DFT results

dangling bond on a silicon atom with two Si and one O nearest neighbors, in the vicinity of the Al2O3/Si(001) interface, 0.6 Å into the Si from interface 1, the upper (001) face of Si against Al2O3, total charge 0, reaction: Si• + HCl → Si-Cl + H by DFT-r2SCAN (remark: one path at one site in one model; the released atom ends up bonded, not free; not checked against measurements) → energy of the reaction-path starting point relative to the neutral dangling bond and HCl at infinite separation 1.03 eV, E(separated products) − E(separated reactants) 1.00 eV
a Si dangling bond (backed by two N and one O) near the interface of Si4O5N2 on Si(001), 1.9 Å into the amorphous Si4O5N2 from interface 1, total charge 0, reaction: Si• + HCl → Si-Cl + H by HISS (remark: one path at one site in one model; an end point may not be fully relaxed; not checked against measurements) → energy of the reaction-path starting point relative to the neutral dangling bond and HCl at infinite separation -0.09 eV, ETS relative to neutral DB + HCl(g) 0.88 eV, final-state energy relative to the isolated neutral dangling bond and gas-phase HCl 0.16 eV, E(separated products) − E(separated reactants) 0.08 eV